{"formula": "GeBi2Te4", "case": "isolated sheet", "xc": "HSE06 hybrid DFT", "ionization potential [eV]": 5.44}
{"formula": "ZrS2", "case": "isolated sheet", "xc": "HSE06 hybrid DFT", "ionization potential [eV]": 7.06}
{"formula": "In2GaTe3", "case": "isolated sheet", "xc": "DFT (PBE)", "ionization potential [eV]": 5.37}
{"formula": "BiSbSe2Te", "case": "isolated sheet, +4% uniaxial strain along a shortest lattice vector, other dimensions held", "xc": "PBE+D3(BJ)", "ionization potential [eV]": 5.65}
{"formula": "In3GaS4", "case": "isolated sheet, on the lattice of In3GaSe4", "xc": "MS2", "remark": "doubtful", "ionization potential [eV]": 6.37}
{"formula": "Sn2SSe", "case": "isolated sheet", "xc": "HSE06 hybrid DFT", "ionization potential [eV]": 4.45}
{"formula": "CaCl2", "case": "isolated sheet, +1.5% uniaxial strain in its plane, at right angles to a shortest lattice vector", "xc": "HSE06@PBE", "ionization potential [eV]": 9.15}
{"formula": "GaS", "case": "isolated sheet", "xc": "HSE06+D3(BJ)", "ionization potential [eV]": 6.82}
{"formula": "Pb2SnGeS4", "case": "isolated sheet", "xc": "DFT (PBE)", "remark": "doubtful", "ionization potential [eV]": 3.55}
{"formula": "BSb", "case": "isolated sheet", "xc": "HSEsol", "ionization potential [eV]": 4.83}
{"formula": "MgSn5O6", "case": "sheet", "xc": "DFT (PBEsol)", "remark": "doubtful", "ionization potential [eV]": 5.05}
{"formula": "CdSe", "case": "sheet", "xc": "HSE06@PBE", "ionization potential [eV]": 5.51}
{"formula": "Mn2AsPS6", "case": "isolated sheet, +1.5% biaxial strain in its plane", "xc": "r2SCAN meta-GGA", "remark": "doubtful", "ionization potential [eV]": 5.73}
{"formula": "SnGeSSe", "case": "isolated sheet", "xc": "DFT-LDA", "remark": "doubtful", "ionization potential [eV]": 4.83}
{"formula": "Bi2Se3", "case": "isolated sheet", "xc": "SCAN", "ionization potential [eV]": 6.16}
{"formula": "BiSbSeTe2", "case": "sheet, +3% biaxial strain in its plane", "xc": "DFT (PBE)", "remark": "doubtful", "ionization potential [eV]": 5.45}